With r2SCAN+D3(BJ), we obtain for NaLiBaSrH6 (space group I-4m2) (remark: doubtful: it includes the strain energy of another functional's geometry) an energy of mixing from NaLiBa2H6 and NaLiSr2H6 in the Fm-3m structure of 5.129 meV/atom.